Simulation summary

Ir(CH3CH(CH2)CH3)(CO)3/IrAl(110) (Al/Ir-terminated) by rev-vdW-DF2 → shortest interfacial Ir–Al bond, adsorbate Ir to surface Al 2.42 angstrom, d_min(Ir_ads-Ir_surf) 2.85 angstrom, shortest interfacial C–Ir bond, adsorbate C to surface Ir 1.89 angstrom, maximum Ir-C bond length within the adsorbate 2.44 angstrom, maximum C-C bond length within the adsorbate 1.53 angstrom, intramolecular C–H bond length of the adsorbed species 1.15 angstrom